compound, case, method, remark, result
amorphous SiO2 with a surface Si-CH3 density of 4.1 nm⁻², "etch step (*O)3Si(CH3) + H2O(g) → (*O)2Si(CH3)(OH) + *OH (H2O breaking the Si-O back bond), Si center with bond distances of 1.61, 1.64 and 1.66 Å to O and 1.84 Å to C before reaction, 1.66 Å bond cleaved, 1.45 nm² simulation cell", HSE06-D3(BJ)//r²SCAN+rVV10, may include the release of crowding strain; one patch of a glass that a learned potential made; one site of one small amorphous model, calculated gap of the thin slab with its surface states (with the products adsorbed) 6.63 eV
unpassivated (100) surface of silicon with p(2×2)-ordered asymmetric dimers, "etch step XeF2(g) → 2 F (each on 1 Si) + Xe (near the surface, with no covalent bond to it) (XeF2 breaking its Xe-F bond), lateral cell size: 1.18 nm²", HSE06-D3(BJ)//r²SCAN+rVV10, "its k-points omit Γ, so the gap may be too wide", "calculated gap of the thin slab with its surface states (before the step) 0.80 eV; highest occupied level of the slab (before the step, relative to vacuum) -5.50 eV; lowest unoccupied level of the slab (before the step, relative to vacuum) -4.70 eV; calculated gap of the thin slab with its surface states (with the products adsorbed) 0.97 eV"